Computed values

isolated system of one neutral selenium atom and one neutral bromine atom, lowest electronic state found, relative to the separate atoms
functional: scalar-relativistic ωB97M-V
remark: not checked against measurements
two-body interaction energy at 0.7 Å separation: 598.4 eV
two-body interaction energy at 0.8 Å separation: 354.1 eV
two-body interaction energy at 0.9 Å separation: 222.1 eV
two-body interaction energy at 1 Å separation: 144.5 eV
two-body interaction energy at 1.1 Å separation: 95.39 eV
two-body interaction energy at 1.2 Å separation: 62.67 eV

an isolated pair of neutral F and Na atoms, lowest electronic state found, relative to the separate atoms
functional: scalar-relativistic ωB97M-V
remark: not checked against measurements
two-body interaction energy at 1.4 Å separation: -0.616 eV
two-body interaction energy at 1.5 Å separation: -2.607 eV

isolated system of one neutral manganese atom and one neutral ruthenium atom, lowest electronic state found, relative to the separate atoms
functional: scalar-relativistic CCSD(T)
remark: not checked against measurements
two-body interaction energy at 0.8 Å separation: 297.9 eV
two-body interaction energy at 0.9 Å separation: 172.5 eV
two-body interaction energy at 1 Å separation: 101.6 eV
two-body interaction energy at 1.1 Å separation: 59.67 eV
two-body interaction energy at 1.2 Å separation: 34.32 eV
two-body interaction energy at 1.3 Å separation: 19.24 eV

isolated system of one neutral copper atom and one neutral technetium atom, lowest electronic state found, relative to the separate atoms
functional: scalar-relativistic CCSD(T)
remark: not checked against measurements
two-body interaction energy at 0.7 Å separation: 562.7 eV
two-body interaction energy at 0.8 Å separation: 323.0 eV
two-body interaction energy at 1.3 Å separation: 29.71 eV
two-body interaction energy at 1.4 Å separation: 19.02 eV
two-body interaction energy at 1.6 Å separation: 7.309 eV
two-body interaction energy at 1.8 Å separation: 2.052 eV

isolated system of one neutral zinc atom and one neutral barium atom, lowest electronic state found, relative to the separate atoms
functional: scalar-relativistic LDA
remark: not checked against measurements
two-body interaction energy at 0.3 Å separation: 9880.8 eV
two-body interaction energy at 0.35 Å separation: 6662.4 eV
two-body interaction energy at 0.4 Å separation: 4658.3 eV
two-body interaction energy at 0.45 Å separation: 3267.5 eV
two-body interaction energy at 0.5 Å separation: 2345.4 eV
two-body interaction energy at 0.6 Å separation: 1304.6 eV

isolated system of one neutral indium atom and one neutral antimony atom, lowest electronic state found, relative to the separate atoms
functional: scalar-relativistic PBE0
remark: not checked against measurements
two-body interaction energy at 2.4 Å separation: -0.999 eV
two-body interaction energy at 2.6 Å separation: -1.436 eV

an isolated pair of neutral H and Ta atoms, lowest electronic state found, relative to the separate atoms
functional: scalar-relativistic r²SCAN
remark: not checked against measurements
two-body interaction energy at 0.3 Å separation: 492.1 eV
two-body interaction energy at 0.35 Å separation: 337.0 eV
two-body interaction energy at 0.4 Å separation: 239.1 eV

isolated system of one neutral copper atom and one neutral strontium atom, lowest electronic state found, relative to the separate atoms
functional: scalar-relativistic CCSD(T)
remark: not checked against measurements
two-body interaction energy at 2 Å separation: 1.103 eV
two-body interaction energy at 2.2 Å separation: -0.145 eV
two-body interaction energy at 2.4 Å separation: -0.811 eV

isolated system of one neutral cesium atom and one neutral tantalum atom, lowest electronic state found, relative to the separate atoms
functional: scalar-relativistic r²SCAN
remark: not checked against measurements
two-body interaction energy at 0.9 Å separation: 490.9 eV
two-body interaction energy at 1 Å separation: 316.0 eV
two-body interaction energy at 1.1 Å separation: 207.1 eV

isolated system of one neutral indium atom and one neutral barium atom, lowest electronic state found, relative to the separate atoms
functional: scalar-relativistic PBE0
remark: not checked against measurements
two-body interaction energy at 1.4 Å separation: 63.48 eV
two-body interaction energy at 1.5 Å separation: 44.75 eV
two-body interaction energy at 1.6 Å separation: 31.68 eV
two-body interaction energy at 1.8 Å separation: 15.92 eV
two-body interaction energy at 2 Å separation: 7.907 eV
two-body interaction energy at 2.2 Å separation: 3.789 eV

isolated system of one neutral argon atom and one neutral indium atom, lowest electronic state found, relative to the separate atoms
functional: scalar-relativistic ωB97M-V
remark: not checked against measurements
two-body interaction energy at 1.2 Å separation: 67.03 eV
two-body interaction energy at 1.3 Å separation: 46.64 eV
two-body interaction energy at 1.4 Å separation: 32.47 eV
two-body interaction energy at 1.5 Å separation: 22.60 eV
two-body interaction energy at 1.6 Å separation: 15.76 eV
two-body interaction energy at 1.8 Å separation: 7.752 eV

isolated system of one neutral carbon atom and one neutral indium atom, lowest electronic state found, relative to the separate atoms
functional: scalar-relativistic ωB97M-V
remark: not checked against measurements
two-body interaction energy at 1.6 Å separation: 1.544 eV
two-body interaction energy at 1.8 Å separation: -1.403 eV
two-body interaction energy at 2 Å separation: -2.524 eV

an isolated pair of neutral Ni and Ag atoms, lowest electronic state found, relative to the separate atoms
functional: scalar-relativistic CCSD(T)
remark: not checked against measurements
two-body interaction energy at 1.6 Å separation: 7.895 eV
two-body interaction energy at 1.8 Å separation: 2.035 eV
two-body interaction energy at 2 Å separation: -0.404 eV
two-body interaction energy at 2.2 Å separation: -1.338 eV

isolated system of one neutral chlorine atom and one neutral arsenic atom, lowest electronic state found, relative to the separate atoms
functional: scalar-relativistic r²SCAN
remark: not checked against measurements
two-body interaction energy at 0.2 Å separation: 10481.5 eV
two-body interaction energy at 0.25 Å separation: 6444.1 eV
two-body interaction energy at 0.3 Å separation: 4166.0 eV
two-body interaction energy at 0.35 Å separation: 2835.2 eV
two-body interaction energy at 0.4 Å separation: 2021.4 eV
two-body interaction energy at 0.45 Å separation: 1491.5 eV

isolated system of one neutral neon atom and one neutral lanthanum atom, lowest electronic state found, relative to the separate atoms
functional: scalar-relativistic LDA
remark: not checked against measurements
two-body interaction energy at 3 Å separation: -0.008 eV

isolated system of one neutral strontium atom and one neutral lanthanum atom, lowest electronic state found, relative to the separate atoms
functional: scalar-relativistic LDA
remark: not checked against measurements
two-body interaction energy at 0.35 Å separation: 8236.1 eV
two-body interaction energy at 0.4 Å separation: 5629.0 eV
two-body interaction energy at 0.45 Å separation: 4021.4 eV
two-body interaction energy at 0.5 Å separation: 2976.9 eV
two-body interaction energy at 0.6 Å separation: 1715.6 eV
two-body interaction energy at 0.7 Å separation: 1002.2 eV

isolated system of one neutral oxygen atom and one neutral rhenium atom, lowest electronic state found, relative to the separate atoms
functional: scalar-relativistic PBE0
remark: not checked against measurements; lacks spin-orbit coupling, which matters here
two-body interaction energy at 1.4 Å separation: -2.344 eV
two-body interaction energy at 1.5 Å separation: -4.279 eV

an isolated pair of neutral C and Mn atoms, lowest electronic state found, relative to the separate atoms
functional: scalar-relativistic ωB97M-V
remark: not checked against measurements
two-body interaction energy at 0.1 Å separation: 10766.1 eV
two-body interaction energy at 0.125 Å separation: 7521.1 eV
two-body interaction energy at 0.15 Å separation: 5499.6 eV
two-body interaction energy at 0.2 Å separation: 3171.2 eV
two-body interaction energy at 0.25 Å separation: 1958.2 eV
two-body interaction energy at 0.3 Å separation: 1282.3 eV

isolated system of one neutral phosphorus atom and one neutral selenium atom, lowest electronic state found, relative to the separate atoms
functional: scalar-relativistic ωB97M-V
remark: not checked against measurements
two-body interaction energy at 0.2 Å separation: 9615.4 eV
two-body interaction energy at 0.25 Å separation: 5972.7 eV
two-body interaction energy at 0.3 Å separation: 3868.9 eV
two-body interaction energy at 0.35 Å separation: 2626.9 eV
two-body interaction energy at 0.4 Å separation: 1864.5 eV
two-body interaction energy at 0.45 Å separation: 1374.3 eV

an isolated pair of neutral Rh and Re atoms, lowest electronic state found, relative to the separate atoms
functional: scalar-relativistic LDA
remark: not checked against measurements; lacks spin-orbit coupling, which matters here
two-body interaction energy at 1.8 Å separation: -2.556 eV
two-body interaction energy at 2 Å separation: -4.590 eV
two-body interaction energy at 2.2 Å separation: -4.785 eV

isolated system of one neutral manganese atom and one neutral strontium atom, lowest electronic state found, relative to the separate atoms
functional: scalar-relativistic LDA
remark: not checked against measurements
two-body interaction energy at 0.6 Å separation: 880.6 eV
two-body interaction energy at 0.7 Å separation: 518.1 eV
two-body interaction energy at 0.8 Å separation: 301.2 eV
two-body interaction energy at 0.9 Å separation: 177.5 eV
two-body interaction energy at 1 Å separation: 108.9 eV
two-body interaction energy at 1.1 Å separation: 67.25 eV

an isolated pair of neutral Rb and Ir atoms, lowest electronic state found, relative to the separate atoms
functional: scalar-relativistic PBE0
remark: not checked against measurements
two-body interaction energy at 0.35 Å separation: 9668.8 eV
two-body interaction energy at 0.4 Å separation: 6654.8 eV
two-body interaction energy at 0.45 Å separation: 4686.6 eV
two-body interaction energy at 0.5 Å separation: 3325.8 eV
two-body interaction energy at 0.6 Å separation: 1759.5 eV
two-body interaction energy at 0.7 Å separation: 1009.8 eV

isolated system of one neutral rhodium atom and one neutral barium atom, lowest electronic state found, relative to the separate atoms
functional: scalar-relativistic ωB97M-V
remark: not checked against measurements
two-body interaction energy at 1.4 Å separation: 37.22 eV
two-body interaction energy at 1.5 Å separation: 21.51 eV
two-body interaction energy at 1.6 Å separation: 11.53 eV
two-body interaction energy at 1.8 Å separation: 1.418 eV
two-body interaction energy at 2 Å separation: -2.036 eV
two-body interaction energy at 2.2 Å separation: -2.770 eV

isolated system of one neutral vanadium atom and one neutral iridium atom, lowest electronic state found, relative to the separate atoms
functional: scalar-relativistic PBE0
remark: not checked against measurements; lacks spin-orbit coupling, which matters here
two-body interaction energy at 1 Å separation: 132.7 eV
two-body interaction energy at 1.1 Å separation: 78.27 eV
two-body interaction energy at 1.2 Å separation: 44.95 eV
two-body interaction energy at 1.3 Å separation: 24.44 eV
two-body interaction energy at 1.4 Å separation: 12.14 eV
two-body interaction energy at 1.5 Å separation: 4.889 eV